Calculated properties

r2SCAN+rVV10 run on AuBaTeF (space group P21/m, no. 11) finished: theoretical density = 8.31 g/cc, E_coh per atom = 4.46 eV per atom
r2SCAN run on VAlEu2O6 (space group Fm-3m, no. 225) finished: ΔE_f = -3.20 eV per atom